Simulation summary

1. non-crystalline HfO$_2$ with 6.7 surface OH groups per square nanometer, H2O adsorbed on a full inhibitor layer of acetic acid (bound by AcOH + OH* → C2H3O2* + H2O; 6.7 per nm²), slab cell with a surface area of 1.19 nm²: transition-state theory on r²SCAN+rVV10 (remark: this method missed its lab check on layers' densities and losses; one patch of a glass that a learned potential made) E$_a$(molecular desorption, 250 °C) in the Arrhenius rate law 0.52 eV, log10(ν$_{des}$ / s⁻¹) for desorption of the intact molecule at 250 °C 15.9, log10 k$_{des}$ (k$_{des}$ in s⁻¹) for desorption of the intact molecule at 150 °C 9.7, log10 k$_{des}$ (k$_{des}$ in s⁻¹) for desorption of the intact molecule at 250 °C 10.9, log10 k$_{des}$ (k$_{des}$ in s⁻¹) for desorption of the intact molecule at 350 °C 11.7, log10 k$_{des}$ (k$_{des}$ in s⁻¹) for desorption of the intact molecule at 450 °C 12.2